Calculated properties

| crystal | case | theory | zero-point energy correction to the activation energy from the adsorbed state [eV] | zero-point energy correction to the transition-state energy relative to the separated reactants [eV] | ZPE contribution to the adsorption energy of the precursor state before reaction [eV] | zero-point correction to ΔE_rxn, from the separated reactants to the separated products [eV] |
|---|---|---|---|---|---|---|
| hydroxylated (101) surface of α-cristobalite SiO2, 4.9 OH nm⁻², all single silanols | reaction O-WCl4* + GeH4 → O-WHCl3* + GeH3Cl (ligand swap with a co-reactant; following O-H* + WCl5 → O-WCl4* + HCl; the grafted W is bonded to one O and one OH of the surface), 1.63 nm² surface cell | r²SCAN+rVV10 | -0.02 | 0.02 | 0.04 | 0.01 |